1. amorphous Ga-Zn oxide (Ga:Zn = 2:1), Ga atom (bonded to 5 O; to 4 O without the defect; 2.83 Å from the defect) at interstitial H (charge -1; as a hydroxyl; nearest metals Zn at 2.4 Å, Zn at 2.5 Å, Zn at 2.6 Å, Zn at 2.8 Å and Ga at 2.8 Å): HSE06 on r²SCAN geometries (remark: such values missed their lab check; a learned potential made the glass; metals trap two of the electrons, and in HSE06 such forms are almost never as stable as charge +1; includes a lasting rearrangement of the glass) quadrupole coupling C_Q of ⁷¹Ga -15.4 MHz